Calculated properties

When an isolated copper adatom on a two-layer pseudomorphic copper film on the (111) surface of iridium is calculated with r²SCAN+rVV10 (remark: not checked against measurements; the program warned about an electronic state; the added element's arrangement is assumed), the E_a for exchange with a surface atom is 0.409 eV. When a single Mo adatom on Zr(0001) is calculated with PBEsol (remark: the same calculation in r2SCAN+rVV10 missed its lab check on barriers; functionals disagree on its spin), the E_a for exchange with a surface atom is 0.321 eV. We ran r²SCAN+rVV10 on a single Mo adatom on Al(111) (remark: this method missed its lab check on barriers; a lower route may have been missed; functionals disagree on its spin) and found that its E_a for exchange with a surface atom is 0.634 eV. We ran PBEsol on a single Ru adatom on Ta(110) with Sn in a quarter of its top layer (remark: not checked against measurements; the added element's arrangement is assumed) and found that its E_a for exchange with a surface atom is 0.856 eV. When a single molybdenum adatom on Cu(111) whose surface layer is a quarter Ti is calculated with r²SCAN+rVV10 (remark: not checked against measurements; the added element's arrangement is assumed), the E_a for exchange with a surface atom is 0.672 eV. When a single molybdenum adatom on two pseudomorphic layers of Pd on Mo(110) is calculated with r²SCAN+rVV10 (remark: not checked against measurements; a lower route may have been missed; a lower site may have been missed; the adatom is metastable, as it's lower once it enters or rearranges the surface; it may sink or react before it hops; the adatom is partly embedded, or the surface buckles under it; probably depends on the cell's size; the added element's arrangement is assumed), the E_a for exchange with a surface atom is 0.362 eV.